MgH₂(101) (P4₂/mnm)/MgO₂H₂(0001) (P3̄m1) interface by r2SCAN+rVV10 => work of separation 0.285 J/m², shortest distance across 1.66 Å, interface dipole 0.613 eV